DFT results

According to DFT (LDA), MgZn3O4 in P3m1 (-1% biaxial strain in the (0001) plane) has a hole mass (harmonic mean over directions) of 0.624 m_e, an energy relative to the unstrained cell of 1.630 meV/atom and a mean in-plane stress, positive in tension of -2.315 GPa. According to DFT-r2SCAN, Ag₂CrSiO₅ in P4/nmm has a largest spin moment on one atom of 2.580 μB. At the r2SCAN+rVV10 level, tetragonal InVO<sub>4</sub> in I4<sub>1</sub>/amd shows a calculated band gap of 3.0 eV. According to DFT-PBEsol, a nanosheet of NbS<sub>2</sub> has a density of states within about 0.2 eV of the Fermi level of 0.621 states/eV per atom.